[G0W0@r2SCAN (with r2SCAN's spin-orbit coupling added)] BiInS (No. 12): calculated lowest direct energy gap at the G0W0 level including spin–orbit interaction = 0.44 eV, calculated energy of the minimum direct gap above Eg in G₀W₀ with SO coupling = 0.00 eV
[G0W0@r2SCAN (with r2SCAN's spin-orbit coupling added)] KYBeF₆ (No. 11): calculated lowest direct energy gap at the G0W0 level including spin–orbit interaction = 12.44 eV, calculated energy of the minimum direct gap above Eg in G₀W₀ with SO coupling = 0.06 eV
[G0W0@r2SCAN (with r2SCAN's spin-orbit coupling added)] AgGaTeSe (No. 24): calculated lowest direct energy gap at the G0W0 level including spin–orbit interaction = 1.23 eV, calculated energy of the minimum direct gap above Eg in G₀W₀ with SO coupling = 0.00 eV
[G0W0@r2SCAN (with r2SCAN's spin-orbit coupling added)] foordite (tin niobate): calculated lowest direct energy gap at the G0W0 level including spin–orbit interaction = 3.19 eV, calculated energy of the minimum direct gap above Eg in G₀W₀ with SO coupling = 0.13 eV
[G0W0@r2SCAN (with r2SCAN's spin-orbit coupling added)] cubic perovskite lead(II) zirconate: calculated lowest direct energy gap at the G0W0 level including spin–orbit interaction = 3.26 eV, calculated energy of the minimum direct gap above Eg in G₀W₀ with SO coupling = 0.00 eV
[G0W0@r2SCAN (with r2SCAN's spin-orbit coupling added)] baddeleyite (zirconium(IV) oxide): calculated lowest direct energy gap at the G0W0 level including spin–orbit interaction = 5.62 eV, calculated energy of the minimum direct gap above Eg in G₀W₀ with SO coupling = 0.05 eV
[G0W0@r2SCAN (with r2SCAN's spin-orbit coupling added)] Ca4Bi2O (I4/mmm): calculated lowest direct energy gap at the G0W0 level including spin–orbit interaction = 1.78 eV, calculated energy of the minimum direct gap above Eg in G₀W₀ with SO coupling = 0.29 eV
[G0W0@r2SCAN (with r2SCAN's spin-orbit coupling added)] Zn₃Al₂Te₆ (No. 5): calculated lowest direct energy gap at the G0W0 level including spin–orbit interaction = 2.51 eV, calculated energy of the minimum direct gap above Eg in G₀W₀ with SO coupling = 0.03 eV